First-principles data

GeH(PH3) + H⁻ channel of DEA to gaseous GeH2(PH3) by r²SCAN-D4//ωB97X-D3(BJ) (remark: not checked against measurements) => thermochemical onset at 0 K 2.15 eV
SiH(NH2)⁺ + H + 2e⁻ channel in electron ionization of gaseous SiH2(NH2) by ωB97M-V//ωB97X-D3(BJ) (remark: not checked against measurements) => thermochemical onset at 0 K 10.53 eV
gas-phase dissociative electron attachment e⁻ + Hf(MeCp)Me → Hf(MeCp) + CH3⁻ by B2GP-PLYP-D3(BJ)//ωB97X-D3(BJ) (remark: not checked against measurements; spin-contaminated) => thermochemical onset at 0 K 3.13 eV
AsOBr + Br⁻ channel of DEA to gaseous AsOBr2 by r²SCAN-D4//ωB97X-D3(BJ) (remark: not checked against measurements) => thermochemical onset at 0 K -2.22 eV
gas-phase dissociative electron attachment e⁻ + Si(nPr)F2 → Si(nPr)F⁻ + F by r²SCAN-D4//ωB97X-D3(BJ) (remark: not checked against measurements) => thermochemical onset at 0 K 4.78 eV
the gas-phase ion-pair formation e⁻ + InOBr → InBr⁺ + O⁻ + e⁻ by PBE0-D3(BJ)//ωB97X-D3(BJ) (remark: not checked against measurements) => thermochemical onset at 0 K 9.89 eV
gas-phase ion-pair formation e⁻ + SiHMe3 → SiHMe2⁺ + CH3⁻ + e⁻ by ωB97M-V//ωB97X-D3(BJ) (remark: not checked against measurements) => thermochemical onset at 0 K 10.47 eV
gas-phase dissociative ionization e⁻ + GaH2(OSiMe3) → GaH(OSiMe3)⁺ (rearranged) + H + 2 e⁻ by r²SCAN-D4//ωB97X-D3(BJ) (remark: not checked against measurements) => thermochemical onset at 0 K 10.04 eV
the gas-phase ion-pair formation e⁻ + Ni(O)H → NiO⁺ + H⁻ + e⁻ by PBE0-D3(BJ)//ωB97X-D3(BJ) (remark: not checked against measurements; a ground state's spin is unsure) => thermochemical onset at 0 K 10.59 eV
gas-phase dissociative ionization e⁻ + GaMe(tBu) → GaMe⁺ + tBu + 2 e⁻ by B2GP-PLYP-D3(BJ)//ωB97X-D3(BJ) (remark: not checked against measurements) => thermochemical onset at 0 K 8.76 eV
the gas-phase dissociative ionization e⁻ + IrCl → Ir + Cl⁺ + 2 e⁻ by CCSD(T)//ωB97X-D3(BJ) (remark: not checked against measurements) => thermochemical onset at 0 K 16.35 eV
the gas-phase dissociative ionization e⁻ + AlH2(NHtBu) → AlH2 + NHtBu⁺ (rearranged) + 2 e⁻ by B2GP-PLYP-D3(BJ)//ωB97X-D3(BJ) (remark: not checked against measurements) => thermochemical onset at 0 K 9.29 eV
gas-phase dissociative electron attachment e⁻ + SiCpCl → SiCp⁻ (rearranged) + Cl by PBE0-D3(BJ)//ωB97X-D3(BJ) (remark: not checked against measurements; a ground state's spin is unsure) => thermochemical onset at 0 K 3.86 eV
gas-phase dissociative ionization e⁻ + Fe(dmbd) → Fe + dmbd⁺ + 2 e⁻, dmbd: 2,3-dimethylbutadiene by B2GP-PLYP-D3(BJ)//ωB97X-D3(BJ) (remark: not checked against measurements) => thermochemical onset at 0 K 9.01 eV
LuF2⁺ + F + 2e⁻ channel in electron ionization of gaseous LuF3 by B2GP-PLYP-D3(BJ)//ωB97X-D3(BJ) (remark: not checked against measurements) => thermochemical onset at 0 K 13.43 eV
gas-phase dissociative ionization e⁻ + Si(NH2)(OMe)2 → Si(OMe)2 + NH2⁺ + 2 e⁻ by ωB97M-V//ωB97X-D3(BJ) (remark: not checked against measurements) => thermochemical onset at 0 K 13.40 eV
gas-phase electron-impact dissociative ionization RuCl + e⁻ → Ru⁺ + Cl + 2e⁻ by ωB97M-V//ωB97X-D3(BJ) (remark: not checked against measurements; an atom's spin-orbit lowering may be too small) => thermochemical onset at 0 K 10.82 eV
dissociative electron ionisation of isolated CH2FCN (products: CH2F, CN⁺, 2 e⁻), parent molecule: fluoroacetonitrile by ωB97M-V//ωB97X-D3(BJ) => thermochemical onset at 0 K 19.06 eV
gas-phase ion-pair formation e⁻ + GeH2(NMe3) → GeH2⁻ + NMe3⁺ + e⁻ by ωB97M-V//ωB97X-D3(BJ) (remark: not checked against measurements) => thermochemical onset at 0 K 7.87 eV
the gas-phase dissociative ionization e⁻ + ZrCl2(OH)2 → ZrCl2(OH)⁺ + OH + 2 e⁻ by ωB97M-V//ωB97X-D3(BJ) (remark: not checked against measurements) => thermochemical onset at 0 K 12.78 eV
the gas-phase dissociative ionization e⁻ + CFCl2Br → CCl2Br + F⁺ + 2 e⁻ by r²SCAN-D4//ωB97X-D3(BJ) => thermochemical onset at 0 K 21.86 eV
gas-phase dissociative ionization e⁻ + YMe → Y + CH3⁺ + 2 e⁻ by ωB97M-V//ωB97X-D3(BJ) (remark: not checked against measurements; an atom's spin-orbit lowering may be too small) => thermochemical onset at 0 K 12.57 eV
the gas-phase dissociative electron attachment e⁻ + RuO3F2 → RuO2F2 + O⁻ by CCSD(T)//ωB97X-D3(BJ) (remark: not checked against measurements; some of this molecule's thresholds have a large triples correction) => thermochemical onset at 0 K 0.51 eV
gas-phase dissociative electron attachment e⁻ + HfCl3(Me-amd) → HfCl3 + Me-amd⁻, Me-amd: N,N'-dimethylacetamidinato by B2GP-PLYP-D3(BJ)//ωB97X-D3(BJ) (remark: not checked against measurements) => thermochemical onset at 0 K 3.67 eV
the gas-phase dissociative ionization e⁻ + BiCl → Bi + Cl⁺ + 2 e⁻ by ωB97M-V//ωB97X-D3(BJ) (remark: not checked against measurements) => thermochemical onset at 0 K 16.11 eV
the gas-phase dissociative electron attachment e⁻ + HfCl3(Me-amd) → HfCl3⁻ + Me-amd, Me-amd: N,N'-dimethylacetamidinato by ωB97M-V//ωB97X-D3(BJ) (remark: not checked against measurements) => thermochemical onset at 0 K 3.87 eV
gas-phase EI fragmentation pathway ReO2H + e⁻ → Re(O)H + O⁺ + 2e⁻ by ωB97M-V//ωB97X-D3(BJ) (remark: not checked against measurements; a ground state's spin is unsure) => thermochemical onset at 0 K 20.40 eV
the gas-phase dissociative ionization e⁻ + Hdmap → CH2NMe2 + CH3CHOH⁺ + 2 e⁻, parent molecule: 1-dimethylamino-2-propanol by CCSD(T)//ωB97X-D3(BJ) => thermochemical onset at 0 K 10.16 eV
the gas-phase dissociative ionization e⁻ + Ga(C5Me5)Me2 → GaMe2 + C5Me5⁺ + 2 e⁻ by ωB97M-V//ωB97X-D3(BJ) (remark: not checked against measurements) => thermochemical onset at 0 K 9.52 eV
the gas-phase dissociative electron attachment e⁻ + Ph → C6H4 (SMILES c1ccccc#1) + H⁻, parent molecule: phenyl radical by B2GP-PLYP-D3(BJ)//ωB97X-D3(BJ) (remark: not checked against measurements) => thermochemical onset at 0 K 2.99 eV
gas-phase dissociative electron attachment e⁻ + RuCpCl(CO)2 → RuCpCl(CO)⁻ + CO by PBE0-D3(BJ)//ωB97X-D3(BJ) (remark: not checked against measurements) => thermochemical onset at 0 K -0.07 eV
dissociative electron attachment to gas-phase SnFI2 yielding SnFI⁻ + I by B2GP-PLYP-D3(BJ)//ωB97X-D3(BJ) (remark: not checked against measurements) => thermochemical onset at 0 K -0.67 eV